[SevenNet-0 (machine-learned potential)] PbSnSeS2, sheet (remark: doubtful: it includes the strain energy of another functional's geometry): E_mix (reference: PbSnSe3 and PbSnS3 sheets of the same type) = 3.855 meV/atom